DFT results

Task: estimate the DFT-r2SCAN result for CsReH7 (P4/mmm).
Answer: calculated band gap 2.0 eV

Experimentally, TiBe1.5Cu0.5 (alloy, Fd-3m) has a saturation moment per atom of 0.08 μB (from spontaneous magnetization).
Task: estimate the DFT-r2SCAN result for Ti2CuBe3 (R-3m).
Answer: total magnetic moment per atom 0.4 Bohr magnetons per atom